Computed values

binary-encounter-Bethe (BEB) theory on Hartree-Fock orbitals with an ωB97M-V threshold run on gaseous ZrCpF2, name: (cyclopentadienyl)difluorozirconium (remark: not checked against measurements; Hartree-Fock's electronic state may differ from DFT's) finished: peak total electron-impact ionization cross section = 15.9 Å², electron energy at the peak of the ionization cross section = 84 eV
harmonic transition-state theory on rev-vdW-DF2 run on the reaction O3* → O2* + O* on Ni(111) (remark: this method missed its lab check on barriers; it probably has a faster way to split; no saddle, as the path falls straight to the products) finished: log10 of the backward rate constant in s⁻¹ (300 °C, per site at unit coverages) = -12.6, log10 of the reaction probability per collision from the gas (300 °C) = 0.0